Crystal	Space group	Functional	Remark	Energy relative to the composition-weighted average of HfO2 and ZrO2 in their P21/c forms [meV per atom]
triclinic HfZr3O8	P1	DFT-LDA	doubtful: it includes the strain energy of another functional's geometry	0.614
triclinic Hf3ZrO8	P1	HSE06 hybrid DFT	doubtful: it includes the strain energy of another functional's geometry	0.648